Simulation summary

Task: estimate the LAK + Boltzmann transport with a constant mean free path result for orthorhombic Sn4NiLu (space group Cmmm, no. 65) (relaxed using the r2SCAN functional, a the shortest axis and b the longest) (remark: the same calculation in r2SCAN missed its lab check; so anisotropic that a polycrystal's value can lie far from the mean).
Answer: Hall carrier concentration nH at 295 K (from the magnitude of the mean RH) 1.65 ×10²² cm⁻³ and ratio of Hall mobility to mean free path (in nm) at 295 K 1.89 cm²/(V s)

Task: estimate the HSE06 + Boltzmann transport with a constant mean free path result for orthorhombic Ru5Si3 (space group Pbam, no. 55) (r²SCAN geometry, c < a < b setting) (remark: the same calculation in r2SCAN missed its lab check; the mean Hall coefficient's sign depends on the scattering that is assumed; so anisotropic that a polycrystal's value can lie far from the mean).
Answer: Hall carrier concentration nH at 295 K (from the magnitude of the mean RH) 7.78 ×10²² cm⁻³ and ratio of Hall mobility to mean free path (in nm) at 295 K 0.445 cm²/(V s)